Computed values

We ran r²SCAN+U on Sr2Y4Cu2Fe2O13 [C2/c] and found that its electron density of states mass is 4.1 m_e, its effective density of conduction states at 300 K is 2.1e+20 per cm³, its distance to the next conduction band of its spin is 0.29 eV, its hole mass is 1.4 m_e, its hole density of states mass is 2.3 m_e and its effective density of valence states at 300 K is 8.5e+19 per cm³.
We ran r²SCAN on Ti3TaNb4 [Immm] and found that its reflectance (450 nm) is 50 %, its reflectance (550 nm) is 51 %, its reflectance (633 nm) is 56 % and its reflectance (650 nm) is 58 %.
We ran r²SCAN on Ra3CaF8 [I4/mmm, No. 139] and found that its electron density of states mass is 0.52 m_e, its effective density of conduction states at 300 K is 9.3e+18 per cm³, its distance to the next conduction band is 0.87 eV, its hole mass is 4.3 m_e, its hole density of states mass is 11 m_e and its effective density of valence states at 300 K is 9.7e+20 per cm³.
We ran r²SCAN on ordered Ba0.8Sr0.2Zn [P4/mmm, No. 123] and found that its formation energy is -0.16 eV/atom.
We ran r²SCAN+rVV10 on C12H16N2O12 [P-1, No. 2] and found that its electrons per atom (filled shells, C 2p) is 2.3, its band centre from the valence band top (filled shells, C 2p) is -5.43 eV, its electrons per atom (filled shells, H 1s) is 0.5, its band centre from the valence band top (filled shells, H 1s) is -6.10 eV, its electrons per atom (filled shells, O 2p) is 4.7 and its band centre from the valence band top (filled shells, O 2p) is -3.60 eV.
We ran r²SCAN on Sc8Fe2Al [C2/m, No. 12] and found that its states at the Fermi level is 0.64 per eV per atom.
We ran r²SCAN on MgRhPdZn [F-43m, No. 216] and found that its mean Bader basin volume (Mg) is 5.0 Å³, its mean Bader basin volume (Rh) is 20.2 Å³, its mean Bader basin volume (Pd) is 19.6 Å³ and its mean Bader basin volume (Zn) is 11.9 Å³.
We ran r²SCAN on Fe-57 Mossbauer data on skutterudite CeFe4P12 and found that its isomer shift against α-iron (Fe) is -0.01 mm/s, its quadrupole splitting (Fe) is 0.32 mm/s, its field gradient Vzz (Fe) is 1.93 ×10²¹ V/m² and its field gradient's asymmetry (Fe) is 0.00.